## Zr₈CN₂ (C2/m), (001) surface, film thickness 14.6 Å
HSE06 results
calculated electronic band gap: 0.00 eV

## CaHgBr₂ (R3̄m), (112̄0) surface, film thickness 10.4 Å
r2SCAN results
calculated electronic band gap: 2.84 eV